{"compound": "bare α-Al2O3(0001)", "system": "surface O atom (bonded to 2 Al, and to C of the adsorbate; 0.5 Å above the adsorbate-free surface's top heavy atom) beside reacted CF2 (split into CF (on Al and O) and F (on Al)), coverage 0.73 per nm²", "method": "PBEsol ΔSCF on r2SCAN+rVV10 geometries", "remark": "its lab check passed, but had no case like this; other products may be lower", "oxygen 1s ionisation energy referred to the adsorbate-free surface's vacuum level after calibration against a single measured line [eV]": 538.53, "O 1s binding energy shift relative to the substrate peak [eV]": 3.07}
{"compound": "an isolated pair of neutral Cr and Fe atoms", "system": "lowest electronic state found, relative to the separate atoms", "method": "scalar-relativistic PBE0", "remark": "not checked against measurements", "interaction energy ΔE_int at 0.5 Å [eV]": 1072.8, "interaction energy ΔE_int at 0.6 Å [eV]": 536.1, "interaction energy ΔE_int at 0.7 Å [eV]": 284.9, "interaction energy ΔE_int at 0.8 Å [eV]": 160.5, "interaction energy ΔE_int at 0.9 Å [eV]": 92.51, "interaction energy ΔE_int at 1 Å [eV]": 53.17}